With r2SCAN meta-GGA, we obtain for the (312) surface plane of Mo2Si (I4/mcm) a surface energy γ of 2.6 J/m^2.
With r2SCAN+U, we obtain for the (0001) surface of MnFe6In3GaTiO18 (P312) (remark: may be polar) a surface energy γ of 0.9 J/m^2.